Computed values

r2SCAN+U run on CoP4O12 [C2/c] finished: mean Bader atomic volume of cobalt = 7.4 Å^3, mean Bader atomic volume of phosphorus = 2.9 Å^3, mean Bader atomic volume of oxygen = 15.7 Å^3
r²SCAN run on Ti6Cr7 [R-3m] finished: formation enthalpy = 0.1 eV per atom
r2SCAN+SOC run on Ca3CoN3 [Cmcm] finished: magneto-crystalline anisotropy energy density K_MCA = 0.30 MJ/m³, MAE = 0.20 meV per magnetic atom
r2SCAN+SOC run on Nb2TeO8 [C2/m] finished: valence-band spin splitting = 0.00 meV, α (VB spin splitting) = 0.00 eV Å, SOC-induced conduction-band spin splitting = 0.00 meV, spin-splitting strength α in the conduction band = 0.00 eV Å